DFT results

Boltzmann equation in r²SCAN+U predicts that triclinic potassium barium nickel oxide K2BaNi3O6 (space group No. 2) (temperature: 300) has a r2SCAN+U BTE mode-averaged phonon linewidth normalized by frequency at room temperature of 2.03 % and a relative contribution of phonon coherences to the lattice thermal conductivity at room temperature (BTE, r2SCAN+U) of 14.17 %. Boltzmann equation in r²SCAN+U gives monoclinic hafnium molybdenum oxide HfMoO4 (space group No. 12) (temperature: 300) a r2SCAN+U BTE mode-averaged phonon linewidth normalized by frequency at room temperature of 1.33 % and a relative contribution of phonon coherences to the lattice thermal conductivity at room temperature (BTE, r2SCAN+U) of 1.09 %. Boltzmann equation in r²SCAN+U gives CuPd3O4 (space group Pnnm) (temperature: 300) a r2SCAN+U BTE mode-averaged phonon linewidth normalized by frequency at room temperature of 0.40 % and a relative contribution of phonon coherences to the lattice thermal conductivity at room temperature (BTE, r2SCAN+U) of 1.00 %. Boltzmann equation in r²SCAN+U gives hexagonal rubidium copper oxide Rb4Cu6O5 (space group No. 176) a r2SCAN+U BTE mode-averaged phonon linewidth normalized by frequency at room temperature of 8.10 %. Boltzmann equation in r²SCAN+U predicts that rhombohedral NiRuB2O6 (space group No. 148) (temperature: 300) has a r2SCAN+U BTE mode-averaged phonon linewidth normalized by frequency at room temperature of 0.94 % and a relative contribution of phonon coherences to the lattice thermal conductivity at room temperature (BTE, r2SCAN+U) of 1.63 %. Boltzmann equation in r²SCAN+U gives cubic manganese(II) orthosilicate (space group No. 227) (temperature: 300) a r2SCAN+U BTE mode-averaged phonon linewidth normalized by frequency at room temperature of 2.28 % and a relative contribution of phonon coherences to the lattice thermal conductivity at room temperature (BTE, r2SCAN+U) of 7.39 %. Boltzmann equation in r²SCAN+U predicts that Mg4VO5 (space group I4/m) (temperature: 300, grain: 20) has a r2SCAN+U BTE mode-averaged phonon linewidth normalized by frequency at room temperature of 0.67 % and a relative contribution of phonon coherences to the lattice thermal conductivity at room temperature (BTE, r2SCAN+U) of 1.65 %. Boltzmann equation in r²SCAN+U predicts that MgNiO2 (space group R-3m) (temperature: 300) has a r2SCAN+U BTE mode-averaged phonon linewidth normalized by frequency at room temperature of 1.10 % and a relative contribution of phonon coherences to the lattice thermal conductivity at room temperature (BTE, r2SCAN+U) of 1.00 %. Boltzmann equation in r²SCAN+U predicts that mullite-type Mn2BiO5 (temperature: 300) has a r2SCAN+U BTE mode-averaged phonon linewidth normalized by frequency at room temperature of 1.45 % and a relative contribution of phonon coherences to the lattice thermal conductivity at room temperature (BTE, r2SCAN+U) of 8.81 %. Boltzmann equation in r²SCAN+U gives monoclinic rubidium molybdenum oxide Rb3MoO4 (space group No. 14) (temperature: 300) a r2SCAN+U BTE mode-averaged phonon linewidth normalized by frequency at room temperature of 10.51 %. Boltzmann equation in r²SCAN+U predicts that FeSnO3F (space group Amm2) (temperature: 300, grain: 20) has a r2SCAN+U BTE mode-averaged phonon linewidth normalized by frequency at room temperature of 1.57 % and a relative contribution of phonon coherences to the lattice thermal conductivity at room temperature (BTE, r2SCAN+U) of 1.88 %. Boltzmann equation in r²SCAN+U gives orthorhombic bismuth manganese gold oxide BiMnAuO5 (space group No. 55) (temperature: 300) a r2SCAN+U BTE mode-averaged phonon linewidth normalized by frequency at room temperature of 1.50 % and a relative contribution of phonon coherences to the lattice thermal conductivity at room temperature (BTE, r2SCAN+U) of 7.16 %.